Simulation summary

| Crystal | Symmetry | Case | Functional | Work function φ [eV] |
|---|---|---|---|---|
| (001) Sn2Ag2Ba3 surface | C2/m | 7.8 Å thick | DFT-r2SCAN | 2.56 |
| Ti5O2 | - | thin (001)-oriented layer, t ≈ 8 Å, outermost Ti atoms replaced with Hf | DFT-PBEsol | 3.10 |